| compound | space group | system | functional | distance between Cr and its nearest neighbor Si in the 0 charge state [Å] | displacement of Cr from the lattice site in charge state 0 [Å] | distance between Cr and its nearest neighbor Si in the -1 charge state [Å] | displacement of Cr from the lattice site in charge state -1 [Å] |
|---|---|---|---|---|---|---|---|
| 4H-SiC | P63mc | Cr on C's site, on the 2a site with 4 Si neighbours at a mean 1.89 Å | DD-RSH-CAM | 2.17 | 1.13 | 2.11 | 1.11 |